According to SevenNet-0 (machine-learned potential), HfZrCSe (R3m) (+2.4% biaxial strain in the (0001) plane) has an elastic strain energy of 13.96 meV/atom and a mean biaxial stress (tension positive) of 5.529 GPa.
According to GGA-PBEsol, Ni2IrCoSi8 (R-3m) has an atomic volume of 13.4 Å^3/atom.
According to GGA-PBEsol, Au6Cs4S5 (P31m) has a min. optical phonon freq. at Γ (imag. as negative) of 22.05 cm-1, an average high-frequency dielectric constant of 4.601, a static refractive index n(0) averaged over directions of 2.145 and an optical birefringence (extraordinary minus ordinary) of -0.281.
According to GGA-PBEsol, ordered Ge0.5Si0.5O2 (P63) (uniaxially strained by +3% along [0001], zero transverse strain) has an elastic strain energy of 8.999 meV/atom and a uniaxial tensile stress (negative in compression) of 5.920 GPa.